Simulation summary

With rMS-RPBEl, we obtain for FeRuPt$_4$Ni$_4$ (P4mm) (remark: doubtful: it includes the strain energy of another functional's geometry) a heat of formation of -0.08 eV atom⁻¹.